| Formula | Case | Method | Remark | Energy relative to the polar form [meV per 8-atom cell] |
|---|---|---|---|---|
| ML NbOBr2 (structure type: NbOI2) | biaxially strained by -2%, polar distortion removed, polar-phase cell retained | r2SCAN+rVV10 | not checked against measurements; it has no polar well | 0.0 |